Computed values

Compound; Space group; Theory; Bulk modulus B0 [GPa]
Ag37Bi2; P-3; DFT-r2SCAN; 97
Ba₂CO₄; Pnma, No. 62; DFT-r2SCAN; 92
GeAs₂O₇; P2₁, No. 4; r2SCAN+rVV10; 74
intermetallic LaCoAl; C2/m, No. 12; DFT-PBEsol; 73